First-principles data

Crystal, Space group, Theory, Remark, Average electron effective mass [m₀]
MnRb₂F₅Br, I4mm, PBEsol+U, -, 1.28
MgB₂Se₄, I4/m, LDA, -, 0.47
cesium copper carbide (CsCuC₂), P4/mmm, HLE16, -, 0.65
K2HfF4Cl2, C2/m, PBEsol, doubtful: two programs disagree under PBEsol, 2.99